DFT results

Compound  Space group  System  Method  Remark  Result
amorphous HfO$_{2}$ with 6.7×10¹⁴ OH/cm²  -  reaction O-H* + MoCl5 → O-MoCl4* + HCl at a full inhibitor layer of bis(dimethylamino)dimethylsilane (bound by SiMe2(NMe2)2 + H* → SiC4H12N* + C2H7N; 1.7 per nm²), A = 1.19 nm², P = 10 Pa  transition-state theory on r2SCAN+rVV10  not checked against measurements; from a constrained structure, not a true saddle; one patch of a glass that a learned potential made; with estimated vibrations  Arrhenius activation energy of the reaction from the adsorbed state (400 °C) 0.17 eV; log10 of the prefactor of the reaction from the adsorbed state in s⁻¹ (400 °C) 10.7; log10 of the rate constant of the reaction from the adsorbed state in s⁻¹ (400 °C) 9.5; log10 of the reaction probability per collision (400 °C) -2.5
a-InGaZnO$_{4}$  -  O atom (bonded to 1 In and 3 Zn; 3.28 Å from the defect) at an O vacancy (charge +2; the missing O was bonded to 1 In and 3 Zn; nearest metals Zn at 2.0 Å, Zn at 2.1 Å, In at 2.3 Å, Zn at 2.6 Å and In at 3.2 Å)  LAK on r2SCAN geometries  such values missed their lab check; a learned potential made the glass  quadrupole coupling C_Q of ¹⁷O -2.61 MHz
O vacancy near the amorphous SiO$_{2}$/amorphous InGaZnO$_{4}$ interface (model 2)  -  layer: amorphous InGaZnO$_{4}$, distance from interface 1: 5.2 Å, bonded atoms: 1 Ga + 1 In + 2 Zn  DFT-HSE06  one site in one model  net spin moment (charge state +1) 1 μB; shortest distance across the vacancy, Ga-Zn (charge state +1) 2.70 Å; largest Hirshfeld spin of one atom, on Ga (charge state +1) 0.28 μB
surface site with coordination number 5 on α-AlF$_{3}$(01-12)  -  ligand transfer F* + AlCl3 → Cl* + AlFCl2, which hands Cl to a top Al atom (originally bonded to 5 F), periodic surface cell, 1.92 nm² in area  r2SCAN+rVV10  the ligand ends on another atom  Cl-Al distance in the product between the atoms that were meant to bond 3.81 Å
Al-Ta co-doped m-ZrO$_{2}$ (P21/c), 6.25 cat% Al and 6.25 cat% Ta  -  no applied stress, one SQS realization with cell contents Zr$_{28}$Al$_{2}$Ta$_{2}$O$_{64}$  DFT (LDA)  not checked against measurements  mean optical permittivity 5.26
the gas-phase ligand exchange WCl6 + AlH3 → WHCl5 + AlH2Cl  -  -  transition-state theory with Eckart tunneling on r2SCAN-D4//ωB97X-D3(BJ)  not checked against measurements; part of the path wasn't followed, so the barrier may be higher  log10 of the rate constant in cm³ molecule⁻¹ s⁻¹ (100 °C, high-pressure limit) -15.0; log10 of the rate constant in cm³ molecule⁻¹ s⁻¹ (200 °C, high-pressure limit) -14.5; log10 of the rate constant in cm³ molecule⁻¹ s⁻¹ (300 °C, high-pressure limit) -14.0; log10 of the rate constant in cm³ molecule⁻¹ s⁻¹ (400 °C, high-pressure limit) -13.7
amorphous In-Ga-Zn-O (In:Ga:Zn = 4:1:1)  -  O atom (bonded to 3 In and 1 Zn; 3.15 Å from the defect) at an O vacancy (charge +2; the missing O was bonded to 4 In; nearest metals In at 2.3 Å, In at 2.3 Å, In at 2.5 Å, In at 2.6 Å and Ga at 3.7 Å)  DFT-r2SCAN  not checked against measurements; a learned potential made the glass; without the cell's charged background, about 0.2 eV higher per unit of positive charge; with the core hole its sign may differ  initial-state O 1s binding-energy shift (relative to its element's mean in the defect-free film) 0.24 eV; initial-state O 1s binding-energy shift (relative to the same atom without the defect) 0.32 eV
Al(CH$_{3}$)$_{3}$Cl* → Al(CH$_{3}$)$_{2}$Cl* + CH$_{3}$* on Al/Ni-terminated NiAl(110)  -  -  r2SCAN+rVV10//rev-vdW-DF2  this method puts whole depositions too far uphill  reaction energy (each species adsorbed separately) -0.71 eV
C14 Laves phase KAu$_{2}$  P6$_{3}$/mmc  crystal structure from r2SCAN  DFT-HSE06  -  product ρλ of resistivity and mean free path (constant mean free path, along a) 20.4 ×10⁻¹⁶ Ω m²; product ρλ of resistivity and mean free path (constant mean free path, along c) 20.6 ×10⁻¹⁶ Ω m²; product ρλ of resistivity and mean free path (constant mean free path, from the conductivity's mean over directions) 20.5 ×10⁻¹⁶ Ω m²
β-Si$_{3}$N$_{4}$(0001) surface with 6.0 OH/nm² and 6.0 NH/nm²  -  ordered monolayer of the silanetriol C8H20O3Si (O-H* + R-Si(OH)3 → O-Si(OH)2R* + H2O, R = octyl), areal density 4 nm⁻², 2-molecule supercell  r2SCAN+rVV10 on rev-vdW-DF2 geometries  this kind of calculation missed its lab check; such changes were mostly too negative; the silanes aren't cross-linked  change in work function on coating (the step in the vacuum level, with no band bending) -1.53 eV
3-hexyne adsorbed on amorphous SiO2 with 4.1 Si-CH3 per nm²  -  coverage 0.69 per nm², reacted: C7H13 (with CH3 from the surface, on Si)  ωB97M-V//r2SCAN+rVV10  not checked against measurements; one small patch, and a learned potential made the glass; other products may be lower  reactive adsorption energy from the gas (negative if exothermic) -1.58 eV
gaseous VO(OH)  -  name: hydroxooxovanadium  ωB97M-V//ωB97X-D3(BJ)  -  V 4s share of the extra electron's orbital in the relaxed anion 56 %; V 3d share of the extra electron's orbital in the relaxed anion 25 %; O 2p share of the extra electron's orbital in the relaxed anion 6 %; share of the extra electron's orbital in the relaxed anion that lies outside the free atoms' occupied shells 12 %; root-mean-square radius of the extra electron's orbital in the relaxed anion 2.0 Å
reactant complex of the gas-phase ligand exchange Rh(C2H4)2Cp + AlCl3 → Rh(C2H4)2Cl + AlCpCl2  -  multiplicity = 1  ωB97M-V//ωB97X-D3(BJ)  not checked against measurements  enthalpy at 298 K relative to the separated reactants -114.5 kJ/mol
2×1-reconstructed Si(001), otherwise H-terminated  -  reaction Si2H5* + H* → SiH2* + SiH4(g) (elimination from an adsorbed fragment; the group's SiH3 leaves with the other site's H, and its Si atom bonds to that site) at the two atoms of one dimer (Ge-Si2H5 and Ge-H), slab model with a 2.36 nm² lateral cell  rev-vdW-DF2//r2SCAN+rVV10  not checked against measurements; a lower path may exist  activation barrier 2.23 eV; reverse barrier (from the adsorbed products) 1.36 eV; overall barrier (largest rise from any state to a later one, desorption included) 2.23 eV
cyclo[C(CHCH)CHCHCHCH] adsorbed on Rh(111)  -  -  RPBE//rev-vdW-DF2  the same calculation in rev-vdW-DF2 missed its lab check  formation energy (against CH4(g) and H2(g)) 8.30 eV
orthorhombic Pca2_1 ZrO$_{2}$:Ca (3.12% of cation sites) with compensating vacancies on 1.56% and additional uncompensated vacancies on 1.56% of the O sites  -  zero stress, single Zr$_{31}$CaO$_{62}$ SQS, single domain, axis 1 ∥ long axis, axis 3 ∥ P (fluorite reference)  DFT-PBEsol  not checked against measurements  elastic constant C11 347 GPa; elastic constant C22 354 GPa; elastic constant C33 349 GPa; elastic constant C23 123 GPa; elastic constant C13 115 GPa; elastic constant C12 143 GPa
gas-phase bond fission of ReOF$_{3}$ yielding ReOF$_{2}$ + F  -  -  CCSD(T)//ωB97X-D3(BJ)  not checked against measurements  bond dissociation energy at 0 K 3.99 eV
SiBr$_{2}$I$_{2}$ adsorbate on (021)-oriented C49 TiSi$_{2}$ terminated by its Si plane (lattice constants a < c < b)  -  -  detailed balance with unit sticking on optB88-vdW//rev-vdW-DF2  the same calculation in rev-vdW-DF2 missed its lab check on binding energies; some starts fell apart, so it may be short-lived  log10 of the desorption rate constant in s⁻¹ (200 °C) 10.9; log10 of the desorption rate constant in s⁻¹ (300 °C) 12.0; log10 of the desorption rate constant in s⁻¹ (400 °C) 12.7
bixbyite In2O3  Ia-3  interstitial Cr  DFT-HSE06  this charge state isn't settled  distance from the Cr atom to its nearest neighbour, O (charge +3) 1.98 Å
freestanding ZrO$_{2}$ membrane with (-111) faces and 3 cation layers, derived from the monoclinic P21/c polymorph  -  in-plane lattice constants optimized, areas taken before relaxation, unpassivated  r2SCAN+rVV10  not checked against measurements  mean cation Bader charge in cation layer 1 (counted from the surface, mean of both faces) 2.64 e; mean cation Bader charge in cation layer 2 (counted from the surface, mean of both faces) 2.68 e
reaction Ti(CH3)CpCl2* + H* → TiCpCl2* + CH4* on Al-terminated γ-TiAl(110)  -  -  rev-vdW-DF2  the barrier may be far too high, as the path may not begin at the reactant's lowest pose  Ti-C distance in the transition state (breaking bond) 2.38 Å; C-H distance in the transition state (forming bond) 1.60 Å; magnitude of the transition state's imaginary frequency (rigid slab) 645 cm-1; net Bader charge on the adsorbate in the transition state -1.25 e; zero-point correction to the forward barrier 0.07 eV
an O vacancy with added H near the interface of amorphous HfO2 on amorphous In2O3  -  2.4 Å into the amorphous In2O3 from interface 1  DFT-HSE06  one site in one model; shallow levels aren't counted; the passivant doesn't stay bonded at the defect; includes a wider rearrangement of the stack  stable charge across the gap of amorphous In2O3 3 e
Si(111) terminated with one H per outermost Si atom  -  etch step (*Si)2SiF2 → the surface without it + SiF2(g) (SiF2 leaving; once the site has reacted with 1 HF), periodic surface cell, 1.15 nm² in area  r2SCAN+rVV10  -  zero-point correction to the reaction energy (to the separated products) -0.12 eV
NiSi  Pnma  Mn atom occupying a Si lattice site, rich limits from the elemental reference phases or the onset of spontaneous vacancy formation, neglecting secondary compound phases  optB86b-vdW on r2SCAN geometries  not checked against measurements  solution energy (Ni-rich, Mn from bulk Mn) 0.38 eV; solution energy (Si-rich, Mn from bulk Mn) 1.36 eV
BN  F-43m  Mo atom occupying a B lattice site  DFT-r2SCAN  the spin is unsure  unpaired electrons (charge +2) 1; unpaired electrons (charge +1) 2; unpaired electrons (charge 0) 1; unpaired electrons (charge -1) 0.0; local moment on the Mo atom (charge +2, in its PAW sphere) 0.83 μB; local moment on the Mo atom (charge +1, in its PAW sphere) 1.66 μB
gas-phase reaction NbCl5 + H2 → NbHCl4 + HCl  -  -  r2SCAN-D4//PBE0-D3(BJ)  not checked against measurements  reaction enthalpy at 298 K 108.2 kJ/mol
α-Al$_{2}$O$_{3}$  R-3c  interstitial Rh atom, M$_{tot}$ = 1 μ_B at q = +2, M$_{tot}$ = 2 μ_B at q = +1  DFT-r2SCAN  the carrier changes its orbital on the way; from an extrapolated curve; such barriers missed their lab check, and real ones can be far lower  classical capture barrier from the configuration-coordinate curves (hole capture at charge +1) 0.47 eV
wurtzite CdS  P6$_{3}$mc  interstitial F atom  r2SCAN+rVV10 with HSE06 band edges  a lower state may be missing  transition level above valence band (+1/-1) 0.31 eV; transition level below conduction band (+1/-1) 1.92 eV
non-polar orthorhombic Hf$_{0.5}$Zr$_{0.5}$O$_{2}$ (space group Pbcn) co-doped with 3.12 cat.% In and 3.12 cat.% Ta  -  no applied stress, one SQS realization with cell contents Hf$_{15}$Zr$_{15}$InTaO$_{64}$  r2SCAN+rVV10  -  effective coordination number of Ta 5.8; mean bond length of Ta 1.987 Å; effective coordination number of O 2.9; mean bond length of O 2.085 Å
gas-phase reaction InMe2Cl → InMe2 + Cl  -  -  a collision-limit estimate on PBE0-D3(BJ)  not checked against measurements  log10 of an upper bound on the high-pressure rate constant in s⁻¹ (200 °C) -29.2; log10 of an upper bound on the high-pressure rate constant in s⁻¹ (300 °C) -21.1; log10 of an upper bound on the high-pressure rate constant in s⁻¹ (400 °C) -15.4
amorphous Ga-Zn oxide (Ga:Zn = 1:1)  -  Zn atom (bonded to 4 O; 2.94 Å from the defect) at an O vacancy holding one H (charge +1; as H on metal; the missing O was bonded to 2 Ga and 2 Zn; nearest metals Ga at 1.8 Å, Zn at 2.0 Å, Ga at 2.5 Å, Zn at 2.7 Å and Zn at 2.9 Å)  DFT-r2SCAN  not checked against measurements; a learned potential made the glass; without the cell's charged background, about 0.2 eV higher per unit of positive charge; with the core hole its sign may differ  initial-state Zn 1s binding-energy shift (relative to its element's mean in the defect-free film) 0.23 eV; initial-state Zn 1s binding-energy shift (relative to the same atom without the defect) 0.01 eV
gaseous Cu(O2CH)  -  name: (formato)copper  r2SCAN-D4//ωB97X-D3(BJ)  not checked against measurements; the double hybrid and the other functionals disagree  vertical ionization energy 8.90 eV; adiabatic ionization energy 8.56 eV